DFT results

1. rutile TiO2, Ga atom occupying a Ti lattice site (GaTi), total spin moment of 1 μB in the 0 charge state and 0 μB in the -1 charge state: hybrid DFT (HSE06) (remark: depends on the cell's size; the host also self-traps holes; such energies were too low in their lab check) vertical photoionization energy (hole release from charge 0) 1.74 eV
2. β-Ga2O3 (space group C2/m), Hf on Ga's site next to a vacancy of Ga, on the Ga site with 4 O neighbours at a mean 1.84 Å and the Ga site with 4 O neighbours at a mean 1.84 Å, net spin 1 μB at charge -1 and 0 μB at charge -2, in a metastable form at charge -1: DFT (r2SCAN) (remark: it has rearranged away from the named sites; one charge is never the lowest (negative U); the host also self-traps holes; such energies were too low in their lab check) vertical photoionization energy (hole release from charge -1) 1.81 eV
3. monoclinic ZrO2, C atom occupying an O lattice site (CO), 4-fold Zr-coordinated O site, mean distance 2.21 Å, total magnetic moment 0 μB for q = 0 and 1 μB for q = -1, metastable configuration for q = 0: hybrid DFT (HSE06) (remark: one charge is never the lowest (negative U); a lower electronic state was found; such energies were too low in their lab check) vertical photoionization energy (electron release from charge -1) 4.43 eV
4. hexagonal La2O3, C atom occupying a La lattice site (CLa), total spin moment of 1 μB in the +2 charge state and 0 μB in the +1 charge state: DFT (r2SCAN) (remark: the same atoms are lower as another defect; the host also self-traps holes; such energies were too low in their lab check) vertical photoionization energy (hole release from charge +2) 1.25 eV
5. beta-Si3N4, H–Ge complex (H_i–Ge_Si), total magnetic moment 1 μB for q = -2 and 0 μB for q = -3, metastable configuration at q = -3: DFT (r2SCAN) (remark: it has rearranged away from the named sites; one charge is never the lowest (negative U); the pair isn't bound at some charges; one charge would lose its carrier to a band; such energies were too low in their lab check) vertical photoionization energy (electron release from charge -3) 0.93 eV, vertical emission energy if radiative (hole capture at charge -3) 4.06 eV
6. ordered Hf0.5Zr0.5O2 (space group No. 7), Rh atom occupying a Hf lattice site (RhHf), total magnetic moment 1 μB for q = -4 and 0 μB for q = -5, metastable configuration at q = -5: HISS (remark: it has rearranged away from the named sites; one charge is never the lowest (negative U); such values missed their lab check) vertical photoionization energy (electron release from charge -5) 1.68 eV
7. cubic Y2O3 (space group Ia-3), Sb on Y's site, on the Y site with 6 O neighbours at a mean 2.28 Å, net spin 1 μB at charge -3 and 0 μB at charge -4: DFT (r2SCAN) (remark: it has rearranged away from the named sites; one charge is never the lowest (negative U); the same atoms are lower as another defect; such energies were too low in their lab check) vertical photoionization energy (electron release from charge -4) 1.31 eV
8. α-quartz SiO2 (space group No. 154), P–P complex (PSi–PSi), total spin moment of 0 μB in the +2 charge state and 1 μB in the +1 charge state: HISS (remark: one charge is never the lowest (negative U); the pair isn't bound at some charges; such values missed their lab check) vertical photoionization energy (electron release from charge +1) 7.47 eV, vertical emission energy if radiative (hole capture at charge +1) 1.50 eV
9. zincblende GaAs, N interstitial defect (N_i), total spin moment of 1 μB in the 0 charge state and 0 μB in the -1 charge state: DFT (r2SCAN) (remark: such energies were too low in their lab check) vertical photoionization energy (electron release from charge -1) 0.60 eV, vertical emission energy if radiative (hole capture at charge -1) 0.35 eV
10. wurtzite AlN, P atom occupying an Al lattice site (PAl), total spin moment of 1 μB in the -3 charge state and 0 μB in the -4 charge state: hybrid DFT (HSE06) (remark: one charge is never the lowest (negative U); an unsure charge correction; such energies were too low in their lab check) vertical photoionization energy (electron release from charge -4) 0.97 eV, vertical emission energy if radiative (hole capture at charge -4) 4.62 eV